(101) surface of α-cristobalite SiO₂ with 4.9 Q³ silanols/nm², loss peak (mostly the O-H stretch of OH bonded to Ru and Si) in the infrared difference spectrum (after less before, reacting groups only, field normal to the surface, 20 cm-1 line width) of the step O-Ru(C5H5)* + H2O + H2O → O-Ru(OH)* + CpH + H2O (earlier: RuCp2 binds at O-H and loses Cp as CpH), 1.6 nm² cell by r²SCAN+rVV10 (remark: not checked against measurements; the product may have lower forms) => infrared intensity lost (per cell, as that of one line of the same height) 7.8 km/mol
bare Ru(0001), loss peak (mostly the antisymmetric deformation of CH3 bonded to N) in the infrared difference spectrum (after less before, reacting groups only, field normal to the surface, 20 cm-1 line width) of the step NMe2* + H* → HNMe2 (earlier: HNMe2 dissociates at a bond to H), 1.0 nm² cell by r²SCAN+rVV10 (remark: not checked against measurements; the product may have lower forms) => infrared intensity lost (per cell, as that of one line of the same height) 4.4 km/mol
β-Si3N4(10-10) with 4.5 NH2 and 4.5 NH per nm², loss peak (mostly the N-H stretch of NH bonded to two Si) in the infrared difference spectrum (after less before, reacting groups only, field normal to the surface, 20 cm-1 line width) of the step N-H* + HfCl4 → N-HfCl3* + HCl, 1.3 nm² cell by r²SCAN+rVV10 (remark: not checked against measurements; the product may have lower forms) => infrared intensity lost (per cell, as that of one line of the same height) 2.8 km/mol
hydroxyl-covered (0001) face of alpha-Al₂O₃ with 15.3 bridged OH groups/nm², loss peak (mostly the antisymmetric C-H stretch of CH3 bonded to Si) in the infrared difference spectrum (after less before, reacting groups only, field normal to the surface, 20 cm-1 line width) of the step O-SiMe3* + AlMe3 → O-AlMe2* + SiMe4 (earlier: SiMe3(NMe2) binds at O-H and loses NMe2 as HNMe2), 1.4 nm² cell by r²SCAN+rVV10 (remark: not checked against measurements; the product may have lower forms) => infrared intensity lost (per cell, as that of one line of the same height) 24 km/mol